Simulation summary

According to r²SCAN, the (100) surface of MnGaAl2 in P42/mnm has a surface energy per unit area of 1.46 J m-2.

According to r2SCAN with independent particles and HSE06's gap, InCdSbTe in R3m has a polarization anisotropy of the absorption onset of 0.16 eV, an IPA optical dielectric constant of 9.77, a theoretical maximum solar cell efficiency for a film 500 nm thick of 28.8 % and an α(589 nm) of 9.78 per μm.

At the r²SCAN level, Ti3MgLa4O12 (11-2) in P-1 shows a surface energy per unit area of 1.25 J m-2.

According to r²SCAN, SnTi9O20 in C2/m has a density of 4.55 g cm⁻³, a formation energy ΔEcp relative to the most competing phases of 23 meV/atom and an E_coh of 6.55 eV atom⁻¹.